According to MS2, MgGeAs2 (space group Pna21) has a reciprocal of the direction-averaged inverse hole effective mass of 0.246 m0.